Relaxed structures from a DFT study of interstitial Be at the P core of the 90° Shockley partial in InP (F-43m)

They can include metastable forms and reference structures, such as a clean host or a free molecule. Learned potentials proposed many of the starting structures, and made any amorphous part.

The defect in the dipole's cell (BeIn288P288, charge -2), relaxed in r2SCAN:
577
Lattice="20.4103 -20.5032 0.021 22.9027 20.5032 -0.0398 0 0 16.707" pbc="T T T"
P 11.424 -10.664 0.013
P 21.129 -7.26 0.004
P 28.254 -7.312 0.003
In 30.655 -6.502 0.017
In 8.949 -6.378 0.013
In 23.539 -6.398 0.002
P 30.66 -3.976 0.011
P 8.849 -3.822 0.015
P 23.672 -3.841 -0.001
In 3.968 -2.989 0.004
In 18.925 -2.98 0.007
In 26.085 -2.961 -0.006
P 19.362 -0.447 0.005
In 1.132 0.422 0.001
In 8.19 0.4 0.036
In 21.776 0.437 0.012
P 22.082 2.989 -0.001
In 24.512 3.847 0.004
In 17.381 3.912 0
P 31.922 6.312 0.018
P 24.61 6.409 -0.003
P 17.443 6.455 0
In 27.04 7.237 0.006
In 19.834 7.295 -0.008
In 34.326 7.253 -0.02
P 12.646 9.8 -0.013
P 19.838 9.847 -0.009
P 27.06 9.805 -0.01
In 15.045 10.627 0
In 22.237 10.698 -0.015
In 29.481 10.66 -0.003
P 15.013 13.167 0.017
P 29.442 13.227 -0.021
P 22.181 13.255 -0.025
In 17.381 14.069 -0.021
In 24.588 14.1 -0.027
In 33.011 -3.037 0.136
P 3.555 -0.449 0.068
In 31.986 3.708 0.063
In 14.534 0.6 0.2
P 32.687 -0.529 0.378
In 12.051 0.598 1.469
P 12.746 -3.724 1.93
In 12.667 -6.303 2.03
P 36.556 -0.471 2.006
In 25.464 0.413 2.048
In 40.886 0.454 2.042
P 11.429 3.042 2.018
In 6.765 3.896 2.034
In 13.791 3.947 2.048
In 9.076 7.289 2.032
P 20.836 16.654 2.048
In 23.226 17.509 2.047
P 22.88 20.059 2.047
P 17.638 -17.5 2.095
In 20.047 -16.654 2.099
P 19.925 -14.097 2.095
P 27.094 -14.061 2.069
In 15.105 -13.203 2.099
In 22.328 -13.25 2.094
P 22.279 -10.696 2.092
P 29.456 -10.674 2.078
P 15.067 -10.637 2.092
In 31.862 -9.866 2.093
In 10.217 -9.777 2.11
In 17.491 -9.795 2.096
In 24.677 -9.842 2.093
P 24.68 -7.296 2.094
P 31.844 -7.331 2.103
P 10.229 -7.188 2.099
P 17.525 -7.234 2.102
In 27.077 -6.468 2.093
In 34.237 -6.503 2.125
In 19.952 -6.389 2.098
P 27.112 -3.932 2.099
P 5.225 -3.829 2.105
P 20.1 -3.832 2.105
In 29.505 -3.157 2.113
In 22.533 -2.96 2.097
In 36.541 -3.031 2.085
In 7.645 -2.923 2.141
In 15.27 -2.928 2.061
P 29.666 -0.637 2.13
P 15.895 -0.441 2.116
P 22.98 -0.426 2.083
In 4.797 0.426 2.136
In 18.264 0.432 2.109
P 33.333 2.889 2.129
P 4.403 2.972 2.074
P 18.511 2.989 2.084
P 25.741 2.972 2.071
In 28.219 3.753 2.079
In 20.908 3.86 2.087
In 35.705 3.879 2.076
P 28.269 6.343 2.073
P 21.008 6.419 2.08
P 35.593 6.435 2.065
P 13.846 6.48 2.079
In 30.705 7.193 2.106
In 16.247 7.282 2.089
In 23.414 7.276 2.081
P 16.241 9.827 2.098
P 23.438 9.838 2.074
P 30.716 9.787 2.08
In 18.631 10.683 2.079
In 25.853 10.686 2.074
P 18.578 13.234 2.073
P 25.812 13.25 2.065
In 20.966 14.099 2.064
In 28.23 14.111 2.07
P 34.211 -3.975 2.154
In 34.245 0.42 2.164
P 7.249 -0.383 2.256
Be 31.672 -0.446 2.31
P 12.315 -0.424 3.854
In 11.637 -2.889 4.089
P 32.889 -0.533 4.065
P 14.928 2.974 4.119
P 7.884 3.102 4.144
In 10.273 3.942 4.117
P 10.266 6.483 4.121
In 27.054 7.252 4.147
P 24.44 16.643 4.142
P 21.243 -17.519 4.19
In 23.642 -16.661 4.188
P 16.315 -14.076 4.188
P 23.524 -14.106 4.183
In 18.729 -13.231 4.187
In 25.917 -13.243 4.175
P 11.424 -10.686 4.192
P 18.69 -10.673 4.181
P 25.87 -10.692 4.177
In 13.834 -9.769 4.174
In 21.102 -9.822 4.183
In 28.267 -9.846 4.172
P 21.138 -7.266 4.183
P 28.265 -7.307 4.178
P 13.856 -7.184 4.152
In 30.665 -6.488 4.194
In 16.305 -6.363 4.185
In 23.544 -6.395 4.186
In 9.027 -6.25 4.19
P 30.683 -3.969 4.2
P 37.71 -3.879 4.183
P 16.419 -3.8 4.192
P 23.679 -3.843 4.191
P 9.062 -3.643 4.199
In 33.044 -3.057 4.206
In 3.941 -2.999 4.184
In 18.886 -2.962 4.18
In 26.091 -2.968 4.214
P 3.557 -0.454 4.179
P 19.34 -0.43 4.234
P 26.487 -0.434 4.222
P 39.819 -0.423 4.18
In 1.153 0.432 4.164
In 14.71 0.401 4.193
In 21.773 0.437 4.17
In 37.421 0.468 4.183
P 29.419 2.899 4.182
P 22.097 2.989 4.164
P 36.931 2.999 4.172
In 31.947 3.62 4.205
In 17.316 3.839 4.162
In 24.529 3.842 4.156
In 39.341 3.869 4.159
P 31.92 6.253 4.179
P 17.412 6.399 4.172
P 24.625 6.411 4.157
In 34.316 7.226 4.16
In 12.662 7.3 4.166
In 19.807 7.26 4.167
P 12.647 9.837 4.168
P 19.825 9.817 4.163
P 27.086 9.829 4.152
In 15.045 10.663 4.187
In 22.223 10.68 4.161
In 29.511 10.703 4.159
P 15.009 13.204 4.208
P 22.171 13.238 4.153
P 29.511 13.291 4.151
In 17.387 14.075 4.168
In 24.575 14.087 4.152
In 19.659 17.523 4.152
In 28.97 0.346 4.36
In 8.368 0.584 4.386
In 10.852 0.588 5.656
P 36.114 -0.467 6.138
In 36.491 -3.004 6.242
P 11.442 3.036 6.177
In 20.899 3.842 6.247
In 28.175 3.83 6.236
In 13.831 3.862 6.223
P 13.843 6.418 6.234
P 28.246 6.396 6.245
P 35.552 6.371 6.249
In 30.696 7.197 6.244
In 9.077 7.284 6.221
In 23.414 7.261 6.244
P 23.435 9.823 6.246
P 30.713 9.79 6.243
In 25.85 10.667 6.24
P 18.587 13.215 6.249
P 25.803 13.23 6.236
In 20.972 14.09 6.248
In 28.219 14.088 6.232
P 20.85 16.645 6.242
In 23.238 17.511 6.242
P 17.646 -17.505 6.294
In 20.052 -16.649 6.285
P 19.929 -14.092 6.279
P 27.094 -14.068 6.277
In 15.063 -13.239 6.268
In 22.335 -13.24 6.273
P 15.047 -10.667 6.256
P 22.294 -10.682 6.271
P 29.458 -10.676 6.26
In 31.859 -9.855 6.277
In 10.214 -9.782 6.274
In 17.473 -9.821 6.266
In 24.693 -9.811 6.261
P 17.516 -7.261 6.259
P 24.724 -7.259 6.27
P 31.841 -7.322 6.284
P 10.227 -7.193 6.275
In 19.939 -6.407 6.266
In 27.13 -6.404 6.268
In 34.214 -6.449 6.308
In 12.664 -6.307 6.263
P 5.204 -3.86 6.262
P 20.074 -3.853 6.261
P 27.255 -3.859 6.282
P 34.147 -3.905 6.346
P 12.733 -3.722 6.27
In 22.497 -2.981 6.266
In 7.612 -2.931 6.264
In 15.236 -2.913 6.302
In 29.644 -2.933 6.285
P 30.313 -0.492 6.341
P 7.001 -0.441 6.318
P 22.881 -0.441 6.271
In 4.634 0.418 6.305
In 18.106 0.437 6.307
In 25.283 0.45 6.257
In 40.952 0.452 6.267
P 4.394 2.977 6.263
P 18.487 2.982 6.254
P 25.708 2.992 6.253
In 35.639 3.795 6.267
In 6.766 3.886 6.26
P 21.005 6.405 6.252
In 16.234 7.265 6.258
P 16.239 9.815 6.269
In 18.633 10.665 6.254
P 22.949 20.068 6.251
P 15.646 -0.376 6.417
In 33.612 0.342 6.406
P 33.202 2.883 6.356
P 10.582 -0.441 8.029
In 28.878 0.374 8.2
In 37.288 0.388 8.199
In 25.907 -13.2 8.349
In 13.832 -9.815 8.35
In 28.28 -9.818 8.345
P 13.882 -7.242 8.327
P 37.674 -3.908 8.326
P 16.462 -3.848 8.349
In 26.068 -2.97 8.335
In 11.266 -2.911 8.261
P 19.328 -0.453 8.35
P 26.428 -0.431 8.338
P 39.713 -0.445 8.305
In 21.727 0.447 8.341
P 29.327 2.931 8.339
P 36.884 2.936 8.348
P 7.945 2.976 8.324
P 22.075 2.992 8.344
P 15.01 3.108 8.335
In 39.294 3.849 8.333
In 10.303 3.894 8.276
In 17.385 3.911 8.347
In 24.504 3.855 8.336
P 10.264 6.44 8.3
P 24.607 6.414 8.341
P 17.445 6.456 8.347
In 27.035 7.247 8.339
In 34.294 7.219 8.333
In 12.665 7.255 8.319
In 19.84 7.29 8.344
P 12.651 9.794 8.325
P 19.841 9.842 8.347
P 27.058 9.812 8.335
In 22.241 10.688 8.339
In 29.483 10.652 8.332
P 22.184 13.245 8.337
P 29.444 13.221 8.325
In 17.378 14.05 8.33
In 24.592 14.09 8.331
P 24.466 16.647 8.328
In 19.623 17.504 8.319
P 21.246 -17.524 8.374
In 23.637 -16.657 8.371
P 16.283 -14.094 8.362
P 23.526 -14.099 8.362
In 18.703 -13.241 8.362
P 11.41 -10.692 8.367
P 18.673 -10.68 8.359
P 25.876 -10.654 8.352
In 21.089 -9.826 8.356
P 21.124 -7.268 8.358
P 28.295 -7.272 8.356
In 8.948 -6.379 8.364
In 16.32 -6.403 8.352
In 23.535 -6.403 8.354
In 30.696 -6.44 8.37
P 30.757 -3.897 8.37
P 8.85 -3.823 8.367
P 23.659 -3.848 8.355
In 3.974 -2.994 8.367
In 18.905 -2.988 8.356
P 3.578 -0.452 8.444
In 1.167 0.427 8.408
In 8.196 0.4 8.388
In 31.813 3.702 8.396
P 31.879 6.303 8.353
In 15.037 10.656 8.353
P 14.989 13.203 8.377
In 33.144 -3.078 8.548
In 14.54 0.598 8.549
P 33.847 -0.61 9.086
In 12.056 0.596 9.819
P 35.878 -0.615 10.091
P 12.742 -3.726 10.283
P 29.884 -0.494 10.349
P 17.638 -17.513 10.445
P 19.918 -14.098 10.447
P 27.094 -14.065 10.421
In 15.021 -13.28 10.448
In 22.324 -13.245 10.446
P 15.03 -10.697 10.445
P 22.284 -10.689 10.442
P 29.45 -10.688 10.428
In 31.862 -9.91 10.433
In 17.456 -9.832 10.448
In 24.684 -9.823 10.443
P 31.84 -7.382 10.435
P 24.708 -7.272 10.441
In 19.929 -6.41 10.447
In 27.11 -6.423 10.437
In 12.664 -6.305 10.382
P 27.192 -3.872 10.427
In 36.475 -3.112 10.419
In 22.492 -2.973 10.44
In 29.591 -3.039 10.434
In 15.265 -2.931 10.415
P 22.849 -0.428 10.448
In 40.821 0.434 10.413
In 25.271 0.453 10.413
P 4.413 2.969 10.43
P 11.433 3.039 10.368
P 18.513 2.987 10.435
P 25.684 2.993 10.436
In 35.514 3.694 10.41
In 28.147 3.818 10.433
In 6.772 3.893 10.387
In 13.796 3.943 10.399
In 20.911 3.857 10.442
P 35.501 6.3 10.413
P 21.011 6.416 10.436
P 28.238 6.388 10.436
P 13.849 6.476 10.428
In 30.679 7.213 10.443
In 9.075 7.277 10.382
In 16.25 7.28 10.435
In 23.419 7.272 10.436
P 16.24 9.826 10.441
P 23.443 9.832 10.43
P 30.708 9.8 10.428
In 18.631 10.679 10.435
In 25.858 10.679 10.429
P 18.57 13.232 10.433
P 25.819 13.242 10.422
In 20.961 14.091 10.422
In 28.237 14.103 10.422
P 20.825 16.647 10.411
In 23.217 17.506 10.406
P 22.833 20.053 10.413
In 20.045 -16.653 10.453
In 10.213 -9.778 10.458
P 17.503 -7.265 10.454
P 10.226 -7.189 10.451
In 34.217 -6.544 10.528
P 5.235 -3.838 10.461
P 20.068 -3.85 10.456
In 7.653 -2.926 10.496
P 15.891 -0.444 10.472
In 4.823 0.425 10.499
In 18.259 0.431 10.466
P 33.004 2.846 10.529
P 7.268 -0.385 10.613
P 34.143 -4.017 10.661
In 32.23 0.372 10.811
P 12.318 -0.423 12.209
In 11.64 -2.888 12.444
P 39.532 -0.434 12.435
In 28.771 0.402 12.419
In 37.013 0.401 12.39
P 21.25 -17.525 12.532
In 23.645 -16.665 12.537
P 16.277 -14.112 12.529
P 23.516 -14.112 12.532
In 18.697 -13.254 12.532
In 25.91 -13.257 12.526
P 11.418 -10.687 12.539
P 18.673 -10.693 12.53
P 25.852 -10.708 12.528
In 28.25 -9.881 12.521
In 13.829 -9.774 12.522
In 21.086 -9.836 12.53
P 21.125 -7.278 12.529
P 28.232 -7.345 12.525
P 13.852 -7.189 12.503
In 30.648 -6.614 12.524
In 16.3 -6.369 12.537
In 23.531 -6.407 12.525
In 9.029 -6.25 12.544
P 30.605 -4.101 12.497
P 23.654 -3.853 12.524
P 37.66 -3.868 12.542
P 16.411 -3.805 12.547
In 3.945 -3.004 12.534
In 18.876 -2.966 12.539
In 26.06 -2.991 12.512
P 3.558 -0.459 12.525
P 26.377 -0.443 12.515
In 1.155 0.426 12.499
P 29.341 2.926 12.537
P 14.929 2.975 12.475
P 22.085 2.992 12.534
P 36.852 2.959 12.474
P 7.887 3.097 12.498
In 17.319 3.836 12.515
In 39.29 3.828 12.475
In 10.277 3.934 12.469
In 24.512 3.857 12.535
P 17.413 6.395 12.52
P 24.621 6.42 12.527
P 10.266 6.474 12.472
In 34.307 7.226 12.503
In 12.663 7.284 12.519
In 19.809 7.258 12.523
In 27.049 7.263 12.531
P 12.646 9.818 12.519
P 19.826 9.817 12.52
P 27.085 9.835 12.519
In 15.049 10.627 12.544
In 22.226 10.675 12.516
In 29.511 10.705 12.518
P 22.173 13.234 12.506
P 29.514 13.291 12.507
In 17.371 14.077 12.524
In 24.579 14.082 12.504
P 24.444 16.638 12.49
In 19.609 17.53 12.485
P 9.067 -3.643 12.554
P 19.313 -0.432 12.604
In 14.712 0.402 12.551
In 21.733 0.444 12.564
In 31.832 3.757 12.605
P 31.878 6.341 12.558
P 15.011 13.163 12.583
In 32.897 -3.142 12.725
In 8.377 0.581 12.744
P 32.17 -0.662 13.263
In 10.856 0.587 14.015
P 30.159 -0.684 14.263
In 40.856 0.438 14.488
P 11.442 3.036 14.535
P 22.883 20.069 14.541
P 17.63 -17.511 14.598
In 20.042 -16.661 14.614
P 19.917 -14.103 14.619
P 27.089 -14.077 14.627
In 22.323 -13.253 14.621
In 15.081 -13.22 14.619
P 15.056 -10.653 14.606
P 22.277 -10.696 14.62
P 29.449 -10.693 14.611
In 31.856 -9.887 14.632
In 10.218 -9.776 14.628
In 17.481 -9.814 14.618
In 24.675 -9.835 14.613
P 31.828 -7.357 14.64
P 17.521 -7.255 14.61
P 24.69 -7.285 14.616
P 10.229 -7.188 14.629
In 27.093 -6.459 14.617
In 19.944 -6.404 14.617
In 12.667 -6.303 14.616
P 5.206 -3.86 14.615
P 27.15 -3.911 14.608
P 20.083 -3.85 14.613
P 12.735 -3.719 14.625
In 29.557 -3.176 14.582
In 22.507 -2.979 14.619
In 36.454 -3.017 14.629
In 7.614 -2.932 14.618
P 36.056 -0.464 14.583
P 22.911 -0.44 14.63
In 4.635 0.415 14.65
In 25.32 0.446 14.64
P 4.392 2.973 14.614
P 18.484 2.984 14.615
P 25.708 2.991 14.625
In 20.894 3.844 14.617
In 28.173 3.812 14.635
In 35.659 3.848 14.596
In 6.765 3.878 14.612
In 13.831 3.863 14.58
P 13.841 6.418 14.594
P 21.002 6.407 14.613
P 28.251 6.384 14.623
P 35.568 6.411 14.591
In 16.237 7.249 14.612
In 30.686 7.228 14.65
In 9.073 7.269 14.572
In 23.41 7.264 14.613
P 16.247 9.794 14.623
P 23.435 9.826 14.606
P 30.71 9.811 14.614
In 18.631 10.672 14.606
In 25.85 10.669 14.605
P 18.583 13.226 14.601
P 25.804 13.231 14.593
In 20.968 14.099 14.589
In 28.22 14.088 14.588
P 20.837 16.657 14.564
In 23.227 17.517 14.572
In 34.209 -6.505 14.679
In 15.239 -2.911 14.66
P 7.002 -0.443 14.669
In 18.103 0.439 14.684
P 33.241 2.96 14.659
P 34.134 -3.965 14.755
P 15.644 -0.374 14.779
In 33.668 0.45 14.974
P 10.578 -0.441 16.387
In 37.415 0.476 16.54
In 11.265 -2.91 16.617
P 26.628 -0.443 16.615
P 39.801 -0.429 16.614
In 29.189 0.356 16.57
In 10.3 3.895 16.632
P 21.228 -17.527 16.712
In 23.623 -16.668 16.717
P 16.313 -14.068 16.708
P 23.514 -14.111 16.711
In 18.728 -13.226 16.712
In 25.897 -13.218 16.701
P 18.685 -10.666 16.711
P 25.858 -10.676 16.704
In 28.262 -9.851 16.697
In 13.848 -9.794 16.701
In 21.098 -9.819 16.71
P 13.893 -7.225 16.68
In 16.333 -6.39 16.705
P 37.692 -3.882 16.685
P 16.479 -3.838 16.703
P 29.477 2.915 16.678
P 7.942 2.976 16.679
P 36.933 3.004 16.667
P 15.007 3.11 16.692
In 39.343 3.875 16.663
P 10.261 6.441 16.657
In 12.66 7.26 16.68
P 24.458 16.656 16.664
In 19.643 17.516 16.655
